First-principles data

According to PBEsol on r2SCAN geometries, selenium replacing platinum at the intrinsic stacking fault on the (111) plane in platinum (Pt) (space group Fm-3m, cubic) (remark: not checked against measurements; a lower structure may be missing) has a segregation energy (on the site nearest the fault plane, negative if bound) of -0.206 eV.